First-principles data

With r2SCAN meta-GGA, we obtain for ErCsP2O7 (space group P2_1/c) (remark: without LO-TO splitting) a top zone-centre optical mode of 1217 cm⁻¹.
With r2SCAN+rVV10, we obtain for Rb2H2Te (space group C2/c) (remark: has imaginary modes; without LO-TO splitting) a top zone-centre optical mode of 4254 cm⁻¹.